Formula; System; Method; Remark; Isotropic ²⁹Si hyperfine parameter A_iso [MHz]; A_dip(²⁹Si) (A∥ = A_iso + 2A_dip) [MHz]
4H-SiC; Hg_Si center, 4H polytype, charge 0, spin 1, on the hexagonal site of Si, about Cs symmetry, nucleus: Si with 4 C at 1.86 to 1.89 Å, 3.8 Å from the atom with the most spin, mean of 2 alike; DD-PBE0 on HSE06 geometries; "rough, as it's sensitive to the k-mesh; the isotropic part lacks core polarization"; 10.7; -0.70